## AlB₅P₅As (space group Pm, #6)
HSE06 results
calculated Eg (direct): 0.642 eV